Formula	Symmetry	Theory	Result
C$_{16}$H$_{16}$N$_{4}$O$_{3}$	P$\bar{1}$, no. 2	r2SCAN+rVV10	convex hull distance ΔE$_{hull}$ 246 meV/atom; crystal binding energy relative to isolated atoms 4.97 eV per atom; density ρ 1.42 g/cm³
SrCaAs2	P-62m	r2SCAN+rVV10	DOS effective mass m$_{d}$* of the conduction band 2.1 m_e; effective conduction band density of states (300 K) 7.6e+19 cm^-3; spacing of the two lowest CBs 0.00 eV; m$_{h}$ 0.58 m_e; hole density-of-states effective mass 0.91 m_e; effective DOS N$_{v}$ (T = 300 K) 2.2e+19 cm^-3
C$_{13}$H$_{13}$ClN$_{2}$O$_{3}$	P2$_{1}$, no. 4	r2SCAN+rVV10	number of electrons in occupied 2p states per N atom 3.8; occupied N 2p band centre relative to the VBM -6.09 eV; number of electrons in occupied 3p states per Cl atom 5.1; occupied Cl 3p band centre relative to the VBM -3.38 eV
Y6Ge2Te3Se	C2/m	r2SCAN+rVV10	main component V$_{zz}$ of the EFG tensor at Ge 0.71 ×10²¹ V/m²; EFG asymmetry (Ge) 0.66; unsigned quadrupole coupling constant (QCC) of Ge 3.38 MHz; frequency of the uppermost Ge NQR line 0.542 MHz; main component V$_{zz}$ of the EFG tensor at Se -1.05 ×10²¹ V/m²; EFG asymmetry (Se) 0.99